DFT results

RPBE + transition-state theory with a kT/h prefactor gives a C_3≡Si• defect near the interface of SiO2 on the polar faces of 4H-SiC (0.8 Å into the 4H-SiC from interface 1, the Si face, (0001), of 4H-SiC against SiO2, total charge 0, reaction: Si-H → H in one of that atom's back bonds) (remark: one path at one site in one model; the same calculation in HSE06 missed its lab check) a lg(kf/s⁻¹), ZPE-corrected, at 125 °C of -26.1 and a lg(kf/s⁻¹), ZPE-corrected, at 400 °C of -9.9.

HISS + transition-state theory with a kT/h prefactor gives the Si2N• dangling-bond center near the nitrided SiO2/Si(110) interface (0.3 Å into the amorphous SiO2 from interface 2, total charge 0, reaction: N• + H2 → N-H + H) (remark: one path at one site in one model; the released atom ends up bonded, not free; not checked against measurements) a lg(kf/s⁻¹), ZPE-corrected, at 125 °C of 7.3, a lg(kf/s⁻¹), ZPE-corrected, at 400 °C of 9.8, a log10 of the ZPE-corrected reverse rate constant in s⁻¹ at 125 °C of -5.3 and a log10 of the ZPE-corrected reverse rate constant in s⁻¹ at 400 °C of 2.4.